Computed values

* Pd2GeO6 [C2/m]: r²SCAN+D3(BJ) mean spacing of the layers 4.384 Å
* ZrSn2S2Se4 [C2/m, monoclinic]: HSE06+D3 mean spacing of the layers 6.300 Å
* HfTaV2S8 [P2/m]: r²SCAN+D3(BJ) mean spacing of the layers 5.756 Å
* Nb2Sn3S6Se4 [Cm, monoclinic]: r²SCAN+D3(BJ) mean spacing of the layers 5.932 Å
* W2Mo3Se10 [Cm, monoclinic]: r²SCAN+D3(BJ) mean spacing of the layers 6.512 Å
* Zr2Sn3Se10 [C2/m, monoclinic]: HSE06+D3 mean spacing of the layers 6.353 Å
* MgVI4 [P2/m]: HSE06+D3 mean spacing of the layers 6.986 Å
* HfZr4Se10 [C2/m, monoclinic]: HSE06+D3 mean spacing of the layers 6.314 Å
* Mo2VS3Se3 [Cm]: r²SCAN+D3(BJ) mean spacing of the layers 6.208 Å
* VSnS2Se2 [P2/m]: rev-vdW-DF2 mean spacing of the layers 5.711 Å
* ScBiSb2Se6 [Cm, monoclinic]: HSE06+D3 mean spacing of the layers 9.719 Å
* PdNb2S3Se3 [Cm, monoclinic]: r²SCAN+D3(BJ) mean spacing of the layers 6.028 Å
* NbMo2Se4Te2 [Cm, monoclinic]: r²SCAN+D3(BJ) mean spacing of the layers 6.624 Å
* Zr2TiMoSe8 [C2/m]: r²SCAN+rVV10 mean spacing of the layers 6.140 Å
* VSnPtSe6 [Cm, monoclinic]: r²SCAN+D3(BJ) mean spacing of the layers 5.612 Å
* BiSe2 [C2/m, monoclinic]: HSE06+D3 mean spacing of the layers 4.828 Å
* WMo2SnS8 [Pm, monoclinic]: r²SCAN+D3(BJ) mean spacing of the layers 6.111 Å
* Ga4Se3S [Cm, monoclinic]: r²SCAN+D3(BJ) mean spacing of the layers 7.958 Å
* MnCo2Se6 [C2/m, monoclinic]: rVV10 mean spacing of the layers 5.425 Å
* TaMo3Se8 [Pm, monoclinic]: r²SCAN+rVV10 mean spacing of the layers 6.420 Å
* SnCl2 [C2/m]: r²SCAN+rVV10 mean spacing of the layers 5.091 Å
* Ti2Pt3S5Se5 [Cm, monoclinic]: r²SCAN+D3(BJ) mean spacing of the layers 5.717 Å
* TiSn4S5Se5 [Cm, monoclinic]: r²SCAN+D3(BJ) mean spacing of the layers 6.074 Å
* HgPtCl6 [C2/m, monoclinic]: HSE06+D3 mean spacing of the layers 5.331 Å
* CaSn2Br6 [C2/m, monoclinic]: rVV10 mean spacing of the layers 6.154 Å